Simulation summary

Formula; Symmetry; Method; Remark; net magnetic moment μ [Bohr magnetons per atom]
MgNi2Ge2; I4/mmm; PBE; -; 0.0
GaCoPr2O6; R-3, #148; r²SCAN+U; 4f moments left out; 0.0
Ga3Te4Cl; Cm, #8; r²SCAN+rVV10; -; 0.0
NaRbTe; P6_3/mmc, #194; HSE06+D3; -; 0.0
6H-silicon carbide; P6_3mc, #186; r²SCAN+rVV10; -; 0.0
PtZr2N; Cmcm, #63; r2SCAN; -; 0.0
WTa2H3; Cccm, #66; r2SCAN; -; 0.0
ThNaGeH; P-6m2, #187; r2SCAN; -; 0.0
Mg3As2; R-3c; r2SCAN; -; 0.0
UGa3; Pm-3m; r2SCAN; -; 0.0
LuAsO4; I41/amd; r2SCAN; -; 0.0
PdAcSi3; I4mm, #107; r2SCAN; -; 0.0